BEEF-vdW on rescaled rev-vdW-DF2 geometries predicts that one Sb atom in Ir(100) (substitutional site, top surface layer) (remark: the same calculation in rev-vdW-DF2 missed its lab check on pure metals; the real surface reconstructs, unlike this one) has a ΔE_sub (Sb from SbH3(g) − 3/2 H2(g), Ir to Ir(s)) of -2.93 eV and a solute segregation energy (zero at the corresponding site 3.8 Å deep, negative where this site is more stable) of -2.74 eV.
r²SCAN+rVV10 on rescaled rev-vdW-DF2 geometries predicts that the Si-terminated NbSi2(10-12) surface with one Si atom at 0.4 Å depth replaced by Mo (remark: the same calculation in rev-vdW-DF2 missed its lab check on pure metals) has a substitutional energy of Mo at the Si site (μ_Mo and μ_Si from the pure solids) of 2.22 eV and a solute segregation energy (zero at the corresponding site 4.1 Å deep, negative where this site is more stable) of -0.09 eV.
RPBE on rescaled rev-vdW-DF2 geometries predicts that a single Ta-for-Ni substitution (site depth 4.4 Å) in Ni-terminated δ-Ni2Si(100) (lattice parameters b < a < c) (remark: the same calculation in rev-vdW-DF2 missed its lab check on pure metals; the clean slab may be magnetic; run without spin, though it may be magnetic) has an E_f(Ta_Ni) vs. solid Ta and FM bulk Ni of 0.91 eV.
rev-vdW-DF2 gives substitutional B on one Si site 0.6 Å below the Si-terminated C54-TiSi2(111) surface (lattice parameters a < b < c) (remark: this method missed its lab check on pure metals; the clean surface is partly reconstructed) a ΔE_sub (B from BH3(g) − 3/2 H2(g), Si to Si(s)) of -0.17 eV and a solute segregation energy (zero at the corresponding site 4.4 Å deep, negative where this site is more stable) of -0.48 eV.
RPBE on rescaled rev-vdW-DF2 geometries gives one Nb atom replacing one Si atom 4.4 Å under the Si-terminated (112) face of MoSi2 in its tetragonal form (remark: the same calculation in rev-vdW-DF2 missed its lab check on pure metals) a substitutional energy of Nb at the Si site (μ_Nb and μ_Si from the pure solids) of 1.54 eV.
RPBE on rescaled rev-vdW-DF2 geometries predicts that Zn_Ni in NiSi(010) (Ni/Si-terminated, site depth 3.3 Å) (lattice parameters b < a < c) (remark: the same calculation in rev-vdW-DF2 missed its lab check on pure metals) has an E_f(Zn_Ni) vs. solid Zn and FM bulk Ni of 1.99 eV and a solute segregation energy (zero at the corresponding site 5.0 Å deep, negative where this site is more stable) of -0.05 eV.
r²SCAN+rVV10 on rescaled rev-vdW-DF2 geometries predicts that Cu(100) with one Cu atom 1.8 Å below the surface replaced by Si (remark: the same calculation in rev-vdW-DF2 missed its lab check on pure metals) has a substitutional energy of Si at the Cu site (μ_Si and μ_Cu from the pure solids) of -0.23 eV and a solute segregation energy (zero at the corresponding site 5.4 Å deep, negative where this site is more stable) of 0.11 eV.
BEEF-vdW on rescaled rev-vdW-DF2 geometries predicts that the Si-terminated CoSi2(111) surface with one Si atom at 4.5 Å depth replaced by Rh (remark: the same calculation in rev-vdW-DF2 missed its lab check on pure metals; the thin clean slab is slightly more stable with its upper planes slid) has a substitutional energy of Rh at the Si site (μ_Rh and μ_Si from the pure solids) of 0.27 eV and a solute segregation energy (zero at the corresponding site 6.1 Å deep, negative where this site is more stable) of -0.02 eV.
RPBE on rescaled rev-vdW-DF2 geometries gives a single Ge-for-Ru substitution 4.2 Å under the mixed Al–Ru termination of RuAl(110) (remark: the same calculation in rev-vdW-DF2 missed its lab check on pure metals) a substitutional energy of Ge at the Ru site (μ_Ge and μ_Ru from the pure solids) of 1.04 eV.
r²SCAN+rVV10 on rescaled rev-vdW-DF2 geometries gives Hf in place of one Al atom 2.7 Å below the Al-terminated γ-TiAl(110) surface (indices of the four-atom cell) (remark: the same calculation in rev-vdW-DF2 missed its lab check on pure metals; the slab may have a lower magnetic state) a substitutional energy of Hf at the Al site (μ_Hf and μ_Al from the pure solids) of 1.60 eV and a solute segregation energy (zero at the corresponding site 5.5 Å deep, negative where this site is more stable) of 0.00 eV.
BEEF-vdW on rescaled rev-vdW-DF2 geometries gives C in place of one Si atom 2.6 Å below the Si-terminated MnP-type RhSi(011) surface (axes b < a < c) (remark: the same calculation in rev-vdW-DF2 missed its lab check on pure metals) a substitution energy E_subst with CH4 gas minus 2 H2 as the C source and solid Si as the Si sink of 4.70 eV and a solute segregation energy (zero at the corresponding site 4.2 Å deep, negative where this site is more stable) of -0.35 eV.
r²SCAN+rVV10 on rescaled rev-vdW-DF2 geometries gives one Hf atom in W(110) (substitutional site, top surface layer) (remark: the same calculation in rev-vdW-DF2 missed its lab check on pure metals) a substitutional energy of Hf at the W site (μ_Hf and μ_W from the pure solids) of -1.16 eV and a solute segregation energy (zero at the corresponding site 4.4 Å deep, negative where this site is more stable) of -0.87 eV.
RPBE on rescaled rev-vdW-DF2 geometries gives one Ta atom filling a single Ti vacancy 1.3 Å beneath the Al-terminated (110) facet of Al3Ti (remark: the same calculation in rev-vdW-DF2 missed its lab check on pure metals) a substitutional energy of Ta at the Ti site (μ_Ta and μ_Ti from the pure solids) of 0.16 eV and a solute segregation energy (zero at the corresponding site 4.0 Å deep, negative where this site is more stable) of -0.06 eV.
RPBE on rescaled rev-vdW-DF2 geometries gives Ge in place of one N atom in the top plane of the N-terminated ε-TaN(10-11) surface (Ge moves off-site on relaxation) (remark: the same calculation in rev-vdW-DF2 missed its lab check on pure metals; metastable, as the impurity lies lower away from the site) a substitution energy (Ge taken from solid Ge, N returned to gaseous NH3 minus 3/2 H2) of 1.05 eV and a solute segregation energy (zero at the corresponding site 4.8 Å deep, negative where this site is more stable) of -4.71 eV.
RPBE on rescaled rev-vdW-DF2 geometries gives Pt(111) with one Pt atom 2.3 Å below the surface replaced by Cl (remark: the same calculation in rev-vdW-DF2 missed its lab check on pure metals) an incorporation energy of Cl in place of Pt (Cl supplied by gaseous HCl minus ½ H2, displaced atom going to crystalline Pt) of 3.60 eV and a solute segregation energy (zero at the corresponding site 4.6 Å deep, negative where this site is more stable) of -0.22 eV.
r²SCAN+rVV10 on rescaled rev-vdW-DF2 geometries gives Rh(111) with one Rh atom 4.3 Å below the surface replaced by Ge (remark: the same calculation in rev-vdW-DF2 missed its lab check on pure metals; the slab may have a lower magnetic state) a substitutional energy of Ge at the Rh site (μ_Ge and μ_Rh from the pure solids) of -0.66 eV.